Crystal  Space group  Theory  Result
Th3CoBe2Al3  P-62m  DFT (r2SCAN)  phonon-limited resistivity at 300 K along the most conductive direction (r2SCAN) 66.47 uOhm cm; maximum-to-minimum directional resistivity ratio from the r²SCAN functional 1.63; electrical resistivity due to phonon scattering at 77 K, calculated with Ziman's formula and the r2SCAN functional 15.46 uOhm cm; temperature coefficient of the phonon-limited resistivity at 300 K 0.37 % per K; Drude mean free time of electrons at 300 K from the r2SCAN functional 6.8 fs; Drude plasma frequency calculated with r2SCAN 2.84 eV
BaIn2  Imma  DFT (r2SCAN)  phonon-limited resistivity at 300 K along the most conductive direction (r2SCAN) 30.07 uOhm cm; maximum-to-minimum directional resistivity ratio from the r²SCAN functional 2.26; resistivity due to phonon scattering at 77 K, calculated with Ziman's formula 9.42 uOhm cm; phonon-limited temperature coefficient of resistivity α (r2SCAN, 300 K) 0.34 % per K; Drude mean free time of electrons at 300 K from the r2SCAN functional 23.0 fs; Drude plasma frequency calculated with r2SCAN 2.19 eV
NbVB2  Amm2  DFT (r2SCAN)  phonon-limited resistivity at 300 K along the most conductive direction (r2SCAN) 10.65 uOhm cm; maximum-to-minimum directional resistivity ratio from the r²SCAN functional 1.49; electrical resistivity due to phonon scattering at 77 K, calculated with Ziman's formula and the r2SCAN functional 0.62 uOhm cm; temperature coefficient of the phonon-limited resistivity at 300 K 0.47 % per K; Drude mean free time of electrons at 300 K from the r2SCAN functional 23.1 fs; Drude plasma frequency calculated with r2SCAN 4.17 eV
Pt4ZnGaSi  P4/mmm  DFT (r2SCAN)  phonon-limited resistivity at 300 K along the most conductive direction (r2SCAN) 3.83 uOhm cm; maximum-to-minimum directional resistivity ratio from the r²SCAN functional 1.75; electrical resistivity due to phonon scattering at 77 K, calculated with Ziman's formula and the r2SCAN functional 0.99 uOhm cm; phonon-limited temperature coefficient of resistivity α (r2SCAN, 300 K) 0.356 % per K; Drude mean free time of electrons at 300 K from the r2SCAN functional 20.3 fs; Drude plasma frequency calculated with r2SCAN 6.71 eV
AcTcSi  P4/nmm  DFT (r2SCAN)  phonon-limited resistivity at 300 K along the most conductive direction (r2SCAN) 71.29 uOhm cm; maximum-to-minimum directional resistivity ratio from the r²SCAN functional 1.31; electrical resistivity due to phonon scattering at 77 K, calculated with Ziman's formula and the r2SCAN functional 14.86 uOhm cm; phonon-limited temperature coefficient of resistivity α (r2SCAN, 300 K) 0.35 % per K; Drude mean free time of electrons at 300 K from the r2SCAN functional 8.5 fs; Drude plasma frequency calculated with r2SCAN 2.73 eV
ZrAs  Fm-3m  DFT (r2SCAN)  phonon-limited resistivity at 300 K along the most conductive direction (r2SCAN) 41.07 uOhm cm; maximum-to-minimum directional resistivity ratio from the r²SCAN functional 1; electrical resistivity due to phonon scattering at 77 K, calculated with Ziman's formula and the r2SCAN functional 8.13 uOhm cm; phonon-limited temperature coefficient of resistivity α (r2SCAN, 300 K) 0.35 % per K; Drude mean free time of electrons at 300 K from the r2SCAN functional 3.2 fs; Drude plasma frequency calculated with r2SCAN 6.12 eV
TiWTc2  Fm-3m  DFT (r2SCAN)  phonon-limited resistivity at 300 K along the most conductive direction (r2SCAN) 7.73 uOhm cm; maximum-to-minimum directional resistivity ratio from the r²SCAN functional 1; electrical resistivity due to phonon scattering at 77 K, calculated with Ziman's formula and the r2SCAN functional 0.82 uOhm cm; phonon-limited temperature coefficient of resistivity α (r2SCAN, 300 K) 0.388 % per K; τ_Drude(300 K) 34.2 fs; Drude plasma frequency calculated with r2SCAN 4.30 eV
Ti6IrSb  Pm-3  DFT (r2SCAN)  phonon-limited resistivity at 300 K along the most conductive direction (r2SCAN) 161.26 uOhm cm
L12 TaRh3  -  DFT (r2SCAN)  phonon-limited resistivity at 300 K along the most conductive direction (r2SCAN) 8.40 uOhm cm; maximum-to-minimum directional resistivity ratio from the r²SCAN functional 1; electrical resistivity due to phonon scattering at 77 K, calculated with Ziman's formula and the r2SCAN functional 1.07 uOhm cm; phonon-limited temperature coefficient of resistivity α (r2SCAN, 300 K) 0.37 % per K; Drude mean free time of electrons at 300 K from the r2SCAN functional 18.3 fs; Drude plasma frequency calculated with r2SCAN 5.64 eV
MgPd2In  Fm-3m  DFT (r2SCAN)  phonon-limited resistivity at 300 K along the most conductive direction (r2SCAN) 6.18 uOhm cm; maximum-to-minimum directional resistivity ratio from the r²SCAN functional 1; electrical resistivity due to phonon scattering at 77 K, calculated with Ziman's formula and the r2SCAN functional 1.27 uOhm cm; phonon-limited temperature coefficient of resistivity α (r2SCAN, 300 K) 0.35 % per K; τ_Drude(300 K) 12.4 fs; Drude plasma frequency calculated with r2SCAN 8.00 eV
Ti2TcH2  I4/mmm  DFT (r2SCAN)  phonon-limited resistivity at 300 K along the most conductive direction (r2SCAN) 14.11 uOhm cm; maximum-to-minimum directional resistivity ratio from the r²SCAN functional 1.1; electrical resistivity due to phonon scattering at 77 K, calculated with Ziman's formula and the r2SCAN functional 1.50 uOhm cm; phonon-limited temperature coefficient of resistivity α (r2SCAN, 300 K) 0.413 % per K; Drude mean free time of electrons at 300 K from the r2SCAN functional 16.8 fs; Drude plasma frequency calculated with r2SCAN 4.41 eV
YMgHg2  Fm-3m  DFT (r2SCAN)  phonon-limited resistivity at 300 K along the most conductive direction (r2SCAN) 10.56 uOhm cm; maximum-to-minimum directional resistivity ratio from the r²SCAN functional 1; electrical resistivity due to phonon scattering at 77 K, calculated with Ziman's formula and the r2SCAN functional 2.21 uOhm cm; phonon-limited temperature coefficient of resistivity α (r2SCAN, 300 K) 0.35 % per K; Drude mean free time of electrons at 300 K from the r2SCAN functional 13.4 fs; Drude plasma frequency calculated with r2SCAN 5.89 eV
YThP2  P4/mmm  DFT (r2SCAN)  phonon-limited resistivity at 300 K along the most conductive direction (r2SCAN) 13.84 uOhm cm; maximum-to-minimum directional resistivity ratio from the r²SCAN functional 1.04; electrical resistivity due to phonon scattering at 77 K, calculated with Ziman's formula and the r2SCAN functional 1.88 uOhm cm; phonon-limited temperature coefficient of resistivity α (r2SCAN, 300 K) 0.38 % per K; Drude mean free time of electrons at 300 K from the r2SCAN functional 16.3 fs; Drude plasma frequency calculated with r2SCAN 4.63 eV
Y3GaBr3  Pm-3m  DFT (r2SCAN)  phonon-limited resistivity at 300 K along the most conductive direction (r2SCAN) 33.66 uOhm cm; maximum-to-minimum directional resistivity ratio from the r²SCAN functional 1; resistivity due to phonon scattering at 77 K, calculated with Ziman's formula 5.68 uOhm cm; phonon-limited temperature coefficient of resistivity α (r2SCAN, 300 K) 0.36 % per K; Drude mean free time of electrons at 300 K from the r2SCAN functional 18.0 fs; Drude plasma frequency calculated with r2SCAN 2.84 eV
LiLaAu2P2  P-3m1  DFT (r2SCAN)  phonon-limited resistivity at 300 K along the most conductive direction (r2SCAN) 52.62 uOhm cm; maximum-to-minimum directional resistivity ratio from the r²SCAN functional 1.35; electrical resistivity due to phonon scattering at 77 K, calculated with Ziman's formula and the r2SCAN functional 10.64 uOhm cm; phonon-limited temperature coefficient of resistivity α (r2SCAN, 300 K) 0.356 % per K; Drude mean free time of electrons at 300 K from the r2SCAN functional 28.1 fs; Drude plasma frequency calculated with r2SCAN 1.74 eV
HfBeSi  P63/mmc  DFT (r2SCAN)  phonon-limited resistivity at 300 K along the most conductive direction (r2SCAN) 12.53 uOhm cm; maximum-to-minimum directional resistivity ratio from the r²SCAN functional 1.07; electrical resistivity due to phonon scattering at 77 K, calculated with Ziman's formula and the r2SCAN functional 1.49 uOhm cm; phonon-limited temperature coefficient of resistivity α (r2SCAN, 300 K) 0.42 % per K; Drude mean free time of electrons at 300 K from the r2SCAN functional 47.4 fs; Drude plasma frequency calculated with r2SCAN 2.81 eV
zirconium carbosulfide MAX phase  -  DFT (r2SCAN)  phonon-limited resistivity at 300 K along the most conductive direction (r2SCAN) 13.40 uOhm cm; maximum-to-minimum directional resistivity ratio from the r²SCAN functional 2.02; electrical resistivity due to phonon scattering at 77 K, calculated with Ziman's formula and the r2SCAN functional 1.32 uOhm cm; phonon-limited temperature coefficient of resistivity α (r2SCAN, 300 K) 0.44 % per K; Drude mean free time of electrons at 300 K from the r2SCAN functional 28.4 fs; Drude plasma frequency calculated with r2SCAN 3.27 eV
SrPd5  P6/mmm  DFT (r2SCAN)  phonon-limited resistivity at 300 K along the most conductive direction (r2SCAN) 17.35 uOhm cm; maximum-to-minimum directional resistivity ratio from the r²SCAN functional 1.31; electrical resistivity due to phonon scattering at 77 K, calculated with Ziman's formula and the r2SCAN functional 4.14 uOhm cm; phonon-limited temperature coefficient of resistivity α (r2SCAN, 300 K) 0.347 % per K; Drude mean free time of electrons at 300 K from the r2SCAN functional 10.9 fs; Drude plasma frequency calculated with r2SCAN 4.67 eV
ThTiGe3  P63/mmc  DFT (r2SCAN)  phonon-limited resistivity at 300 K along the most conductive direction (r2SCAN) 32.86 uOhm cm; maximum-to-minimum directional resistivity ratio from the r²SCAN functional 1.46; electrical resistivity due to phonon scattering at 77 K, calculated with Ziman's formula and the r2SCAN functional 6.12 uOhm cm; phonon-limited temperature coefficient of resistivity α (r2SCAN, 300 K) 0.37 % per K; Drude mean free time of electrons at 300 K from the r2SCAN functional 10.6 fs; Drude plasma frequency calculated with r2SCAN 3.33 eV
NbV2  Fd-3m  DFT (r2SCAN)  phonon-limited resistivity at 300 K along the most conductive direction (r2SCAN) 99.77 uOhm cm; maximum-to-minimum directional resistivity ratio from the r²SCAN functional 1; electrical resistivity due to phonon scattering at 77 K, calculated with Ziman's formula and the r2SCAN functional 12.55 uOhm cm; phonon-limited temperature coefficient of resistivity α (r2SCAN, 300 K) 0.38 % per K; Drude mean free time of electrons at 300 K from the r2SCAN functional 4.7 fs; Drude plasma frequency calculated with r2SCAN 3.24 eV
RhPdBe2  Fm-3m  DFT (r2SCAN)  phonon-limited resistivity at 300 K along the most conductive direction (r2SCAN) 3.70 uOhm cm; maximum-to-minimum directional resistivity ratio from the r²SCAN functional 1; electrical resistivity due to phonon scattering at 77 K, calculated with Ziman's formula and the r2SCAN functional 0.37 uOhm cm; phonon-limited temperature coefficient of resistivity α (r2SCAN, 300 K) 0.42 % per K; Drude mean free time of electrons at 300 K from the r2SCAN functional 28.3 fs; Drude plasma frequency calculated with r2SCAN 6.84 eV
LaCu2Al2  I4/mmm  DFT (r2SCAN)  phonon-limited resistivity at 300 K along the most conductive direction (r2SCAN) 16.43 uOhm cm; maximum-to-minimum directional resistivity ratio from the r²SCAN functional 1.85; electrical resistivity due to phonon scattering at 77 K, calculated with Ziman's formula and the r2SCAN functional 3.23 uOhm cm; phonon-limited temperature coefficient of resistivity α (r2SCAN, 300 K) 0.362 % per K; Drude mean free time of electrons at 300 K from the r2SCAN functional 9.2 fs; Drude plasma frequency calculated with r2SCAN 5.25 eV
TiNi2ZnAl4  I4/mmm  DFT (r2SCAN)  phonon-limited resistivity at 300 K along the most conductive direction (r2SCAN) 16.41 uOhm cm
B2 NiAl  Pm-3m  DFT (r2SCAN)  phonon-limited resistivity at 300 K along the most conductive direction (r2SCAN) 5.48 uOhm cm; maximum-to-minimum directional resistivity ratio from the r²SCAN functional 1; resistivity due to phonon scattering at 77 K, calculated with Ziman's formula 0.76 uOhm cm; phonon-limited temperature coefficient of resistivity α (r2SCAN, 300 K) 0.37 % per K; Drude mean free time of electrons at 300 K from the r2SCAN functional 16.8 fs; Drude plasma frequency calculated with r2SCAN 7.30 eV
Ti2Zn2GaAl3  Cmmm  DFT (r2SCAN)  phonon-limited resistivity at 300 K along the most conductive direction (r2SCAN) 6.77 uOhm cm; maximum-to-minimum directional resistivity ratio from the r²SCAN functional 1.21; electrical resistivity due to phonon scattering at 77 K, calculated with Ziman's formula and the r2SCAN functional 0.66 uOhm cm; phonon-limited temperature coefficient of resistivity α (r2SCAN, 300 K) 0.403 % per K; Drude mean free time of electrons at 300 K from the r2SCAN functional 26.3 fs; Drude plasma frequency calculated with r2SCAN 4.95 eV
LiRh4AlGe2  R-3m  DFT (r2SCAN)  phonon-limited resistivity at 300 K along the most conductive direction (r2SCAN) 9.85 uOhm cm; maximum-to-minimum directional resistivity ratio from the r²SCAN functional 1.11; resistivity due to phonon scattering at 77 K, calculated with Ziman's formula 1.56 uOhm cm; phonon-limited temperature coefficient of resistivity α (r2SCAN, 300 K) 0.365 % per K; Drude mean free time of electrons at 300 K from the r2SCAN functional 22.7 fs; Drude plasma frequency calculated with r2SCAN 4.60 eV
SrCu  P63/mmc  DFT (r2SCAN)  phonon-limited resistivity at 300 K along the most conductive direction (r2SCAN) 11.55 uOhm cm
Li2MgAu3  P4/mmm  DFT (r2SCAN)  phonon-limited resistivity at 300 K along the most conductive direction (r2SCAN) 6.87 uOhm cm; maximum-to-minimum directional resistivity ratio from the r²SCAN functional 1.14; electrical resistivity due to phonon scattering at 77 K, calculated with Ziman's formula and the r2SCAN functional 1.60 uOhm cm; phonon-limited temperature coefficient of resistivity α (r2SCAN, 300 K) 0.35 % per K; τ_Drude(300 K) 10.0 fs; Drude plasma frequency calculated with r2SCAN 8.11 eV
β-cobalt aluminide  -  DFT (r2SCAN)  phonon-limited resistivity at 300 K along the most conductive direction (r2SCAN) 3.47 uOhm cm; maximum-to-minimum directional resistivity ratio from the r²SCAN functional 1; electrical resistivity due to phonon scattering at 77 K, calculated with Ziman's formula and the r2SCAN functional 0.24 uOhm cm; phonon-limited temperature coefficient of resistivity α (r2SCAN, 300 K) 0.43 % per K; Drude mean free time of electrons at 300 K from the r2SCAN functional 97.3 fs; Drude plasma frequency calculated with r2SCAN 3.81 eV
L12 TaIr3  -  DFT (r2SCAN)  phonon-limited resistivity at 300 K along the most conductive direction (r2SCAN) 7.75 uOhm cm; maximum-to-minimum directional resistivity ratio from the r²SCAN functional 1; electrical resistivity due to phonon scattering at 77 K, calculated with Ziman's formula and the r2SCAN functional 1.13 uOhm cm; phonon-limited temperature coefficient of resistivity α (r2SCAN, 300 K) 0.36 % per K; τ_Drude(300 K) 21.8 fs; Drude plasma frequency calculated with r2SCAN 5.38 eV
NaGa2Al2  I4/mmm  DFT (r2SCAN)  phonon-limited resistivity at 300 K along the most conductive direction (r2SCAN) 6.65 uOhm cm; maximum-to-minimum directional resistivity ratio from the r²SCAN functional 4.06; electrical resistivity due to phonon scattering at 77 K, calculated with Ziman's formula and the r2SCAN functional 1.15 uOhm cm; phonon-limited temperature coefficient of resistivity α (r2SCAN, 300 K) 0.38 % per K; Drude mean free time of electrons at 300 K from the r2SCAN functional 20.3 fs; Drude plasma frequency calculated with r2SCAN 5.21 eV
LaScSi2H2  Amm2  DFT (r2SCAN)  phonon-limited resistivity at 300 K along the most conductive direction (r2SCAN) 18.76 uOhm cm; maximum-to-minimum directional resistivity ratio from the r²SCAN functional 2.12; electrical resistivity due to phonon scattering at 77 K, calculated with Ziman's formula and the r2SCAN functional 3.12 uOhm cm; temperature coefficient of the phonon-limited resistivity at 300 K 0.43 % per K; Drude mean free time of electrons at 300 K from the r2SCAN functional 19.7 fs; Drude plasma frequency calculated with r2SCAN 3.03 eV